Computed values

β-gallium selenide (space group P63/mmc, No. 194) was studied in r²SCAN+rVV10, where its heat of formation equals -0.67 eV/atom. In experiments on GaSe (phase not stated), the formation enthalpy is -146.4 kJ/mol (298 K).